We ran PBE0-D3(BJ)/SMD//B3LYP-D4 on HF-induced splitting of Ga(OH)₂(H₂O)-PH₂ (GaP model cluster) at its Ga–P bond under aqueous conditions (with 1 additional explicit H₂O, etchant 1 mol/L, path beginning with the incoming ligand binding to the metal) (remark: this method missed its lab check; includes the metal's uptake of water; the metal may hold too few waters) and found that its Gibbs energy of the second intermediate relative to the separated reactants (with the bond whole and a new group other than water on the metal, 25 °C) is -5.0 kJ/mol and its Gibbs energy of the product complex relative to the separated reactants (25 °C) is -5.7 kJ/mol.

When HF-induced splitting of SiF₃-OSi(OH)₃ (SiO₂ model cluster) at its Si–O bond under aqueous conditions (1 extra explicit H2O, 1 M etchant, associative mechanism) is calculated with DLPNO-CCSD(T)/CBS//B3LYP-D4 plus ωB97M-V/SMD solvation (remark: this method missed its lab check; a structure keeps a stray imaginary mode), the Gibbs energy of the second intermediate relative to the separated reactants (adduct, 25 °C) is 31.3 kJ/mol.